With RPBE on r²SCAN geometries, we obtain for Fe interstitial migration in niobium disilicide (P6222, no. 180) a magnetic moment of Fe (in the lowest state) of 0.26 μB.